According to r2SCAN+rVV10, the reaction O-H* + HfCl4 → O-HfCl3* + HCl at a full inhibitor layer of CF3C2H4SH (bound by CF3C2H4SH + OH* → C3H4SF3* + H2O; 3.3 per nm²) on amorphous HfO₂ with 6.7 OH/nm² (supercell area of 1.19 nm²) (remark: an unconfirmed saddle; one patch of a glass that a learned potential made) has a Bader charge of the reacting O atom at the transition state of -1.30 e, a Bader charge of the reacting H atom at the transition state of 0.43 e, a Bader charge of the reacting Hf atom at the transition state of 2.50 e and a Bader charge of the reacting Cl atom at the transition state of -0.48 e. According to r2SCAN+rVV10, the reaction O-[C5H10F3Si]* + HfCl4 → O-HfCl3* + [C5H10F3Si]Cl at a full inhibitor layer of (dimethylamino)dimethyl(3,3,3-trifluoropropyl)silane (bound by SiMe2(C2H4CF3)(NMe2) + H* → SiC5H10F3* + C2H7N; 2.1 per nm²), less one molecule per cell, on amorphous SiO₂ with 4.1 OH/nm² (supercell area of 1.45 nm²) (remark: one patch of a glass that a learned potential made; the slab has a lower form) has a Bader charge of the reacting O atom at the transition state of -1.61 e, a Bader charge of the reacting Si atom at the transition state of 2.90 e, a Bader charge of the reacting Hf atom at the transition state of 2.54 e and a Bader charge of the reacting Cl atom at the transition state of -0.66 e. At the r2SCAN+rVV10 level, the reaction O-H* + MoO2Cl2 → O-MoO2Cl* + HCl at a full inhibitor layer of trimethoxy(phenyl)silane (bound by SiPh(OMe)3 + H* → SiC8H11O2* + CH4O; 1.8 per nm²) on amorphous Al2O3 with 7.2 OH per nm² (1.11 nm² cell) (remark: one patch of a glass that a learned potential made; the slab has a lower form) shows a Bader charge of the reacting O atom at the transition state of -1.49 e, a Bader charge of the reacting H atom at the transition state of 0.38 e, a Bader charge of the reacting Mo atom at the transition state of 2.65 e and a Bader charge of the reacting Cl atom at the transition state of -0.39 e.